Calculated properties

According to r2SCAN+rVV10, the reaction [C6H6N]H* + Ru(EtCp)2 → [C6H6N]Ru(EtCp)* + EtCpH (Ru(EtCp)2 = bis(ethylcyclopentadienyl)ruthenium) at a full inhibitor layer of aniline (bound by aniline → aniline*; 3.3 per nm²), less one molecule per cell, on HfO2 (amorphous, 6.7 surface F per nm²) (cell footprint 1.19 nm²) (remark: not checked against measurements; an unconfirmed saddle; one patch of a glass that a learned potential made; other bonds change too; the slab has a lower form) has a saddle-point energy relative to the isolated reactants of 2.07 eV and a barrier height measured from the adsorbed state of 3.17 eV.